- SiMe3(NHSiMe3) adsorbed on a free monolayer of MoS2, with one top S in 16 missing, molecular adsorption, coverage 0.72 nm⁻²: r2SCAN+rVV10 shortest nonbonded distance from adsorbate H to surface S 2.84 Å